Computed values

According to HSE06, AgCuCdSnSe<sub>4</sub> (I-4) has a computed least direct gap of 0.60 eV and a computed band gap with spin-orbit coupling of 0.51 eV.